DFT results

DFT-r2SCAN gives orthorhombic NbMoCu2Al4 (C222) a ΔHf of -0.18 eV/atom.
MACE-MPA-0 (machine-learned potential) gives Fe4Pd3Pt2 (Imm2) a ΔHf of -0.11 eV/atom.
MACE-MPA-0 (machine-learned potential) predicts that MgCu5S3Te3 (P3m1) has a ΔHf of -0.22 eV/atom.
DFT-PBEsol gives orthorhombic MgCd2SSe2 (Imm2) a ΔHf of -0.82 eV/atom.
WC gives Mg4PdCu2 (R-3m) (remark: doubtful: it includes the strain energy of another functional's geometry) a ΔHf of -0.24 eV/atom.
DFT-r2SCAN gives AuBiO2 (P63/mmc) a ΔHf of -0.76 eV/atom.
rSCAN predicts that Hf3PtS8 (P-3m1) (remark: doubtful: it includes the strain energy of another functional's geometry) has a ΔHf of -1.48 eV/atom.
WC gives hexagonal YRu (P63/mmc) a ΔHf of -0.22 eV/atom.
DFT (LDA) gives hexagonal Y2TeS (P63/mmc) a ΔHf of -1.94 eV/atom.
MS1 gives monoclinic SnBr2I2 (C2/c) (remark: doubtful: it includes the strain energy of another functional's geometry) a ΔHf of -0.61 eV/atom.
DFT-PBEsol predicts that BaNiSi (P213) has a ΔHf of -0.53 eV/atom.
SCAN+rVV10 predicts that rhombohedral WAl2Mo2C5 (R3m) (remark: doubtful: it includes the strain energy of another functional's geometry) has a ΔHf of 0.19 eV/atom.
MS2 predicts that monoclinic tristrontium tungstate (C2/m) (remark: doubtful: it includes the strain energy of another functional's geometry) has a ΔHf of -2.84 eV/atom.
DFT-PBEsol predicts that orthorhombic FeAlSe3 (Cmc21) has a ΔHf of -0.43 eV/atom.
rSCAN gives tetragonal Ga5PAs2Sb2 (I-4m2) a ΔHf of -0.33 eV/atom.
GAM gives trigonal CrNb3C2N2 (P3m1) a ΔHf of 0.07 eV/atom.
PET-OMat-S (machine-learned potential) predicts that tetragonal Ba2Pt3AgSn4 (P-4m2) has a ΔHf of -0.69 eV/atom.
PET-OMat-S (machine-learned potential) gives orthorhombic CuAlSnSe4 (Imma) a ΔHf of -0.49 eV/atom.
RPA@r2SCAN predicts that ScHfTi2N4 (P2/m) has a ΔHf of -1.85 eV/atom.
DFT (LDA) gives tetragonal MgMn2B2 (I4/mmm) a ΔHf of -0.16 eV/atom.
DFT-PBEsol predicts that CoNiCu (I4mm) has a ΔHf of 0.06 eV/atom.
DFT (LDA) predicts that trigonal Ti3Ru4Ni2Al3 (P-3m1) (P-3m1-ordered, unlike-pair fraction 67%) (remark: doubtful: it includes the strain energy of another functional's geometry) has a ΔHf of -0.72 eV/atom.
MACE-MPA-0 (machine-learned potential) predicts that rhombohedral NdZnPO (R-3m) has a ΔHf of -1.90 eV/atom.
rev-vdW-DF2 gives orthorhombic Bi2S2Te (Immm) a ΔHf of -0.24 eV/atom.
vdW-DF-cx gives tetragonal Co2Mo2Si3Ge (P4mm) (remark: doubtful: it includes the strain energy of another functional's geometry) a ΔHf of -0.18 eV/atom.
DFT-HSE06 gives orthorhombic TiHf2NbO8 (C222) (remark: doubtful: it includes the strain energy of another functional's geometry) a ΔHf of -3.27 eV/atom.
DFT-r2SCAN gives monoclinic Ga4SSe5 (C2/m) a ΔHf of -0.46 eV/atom.
PET-MAD-S 1.6 (machine-learned potential) gives In3GaAl2Sb6 (Pmm2) a ΔHf of -0.23 eV/atom.
DFT-r2SCAN predicts that orthorhombic BaSnBi2 (Cmcm) has a ΔHf of -0.47 eV/atom.
vdW-DF2 gives orthorhombic K2TlBr3 (Immm) a ΔHf of -1.90 eV/atom.
AM05 predicts that hexagonal V2GaGe (P63/mmc) has a ΔHf of 0.07 eV/atom.
HSE06+D3(BJ) predicts that C10H10AuN2Se8 (P-1) (remark: doubtful: it includes the strain energy of another functional's geometry) has a ΔHf of 0.14 eV/atom.